DFT results

* cesium indium telluride CsInTe2 [I-4m2, No. 119]: SG4 (remark: without LO-TO splitting) highest-frequency Γ mode without LO–TO splitting 182 cm^-1
* Rh-Cu-Ga compound RhCu2Ga [P4/mmm, No. 123], +1% strain applied along the [110] axis: r2SCAN meta-GGA (remark: without LO-TO splitting) highest-frequency Γ mode without LO–TO splitting 245 cm^-1
* SrCuAgGeS3Se [P1], at 4 GPa: PET-OMAD-S (machine-learned potential) (remark: without LO-TO splitting) highest-frequency Γ mode without LO–TO splitting 401 cm^-1
* FrScTe2 [P63/mmc]: HSE06 hybrid DFT (remark: without LO-TO splitting) highest-frequency Γ mode without LO–TO splitting 246 cm^-1